| crystal | case | method | remark | depth of the incident particle at 56.5 fs [Å] | depth of the incident particle at 78 fs [Å] | depth of the incident particle at 99.2 fs [Å] | depth of the incident particle at 122.4 fs [Å] | depth of the incident particle at 143.9 fs [Å] | depth of the incident particle at 167 fs [Å] |
|---|---|---|---|---|---|---|---|---|---|
| unpassivated a-Al$_{2}$O$_{3}$ | one impact of a neutral 25 eV Ar atom, incidence ⊥ surface, O 0.79 Å off the incident axis at depth 0.6 Å, Al 0.88 Å off it at depth 1.2 Å, slab T = 0 K, depth from the top host atom (+ below, − above) | r2SCAN molecular dynamics | one trajectory, not a mean; a learned potential made the glass | -0.09 | -0.39 | -0.74 | -1.14 | -1.52 | -1.93 |